First-principles data

[HSE06 ΔSCF on r2SCAN+rVV10 geometries] clean (-111) face of ZrO2 in the monoclinic phase, N atom (in C12H29N3Ta; bonded to C and Ta, and to Zr of the surface) of reacted Ta(NtBu)(NEt2)3 (split into C12H29N3Ta (on O and Zr) and C4H10N (on Zr)), coverage 0.56 per nm² (remark: its lab check passed, but had no case like this; other products may be lower): N 1s core ionization energy (relative to the vacuum level of the surface with no adsorbate, calibrated using one experimental peak) = 402.27 eV
[ωB97M-V//ωB97X-D3(BJ)] gaseous BMe2(CH2SiMe3), name: dimethyl(trimethylsilylmethyl)borane: IE_v = 9.88 eV, adiabatic ionization energy = 8.96 eV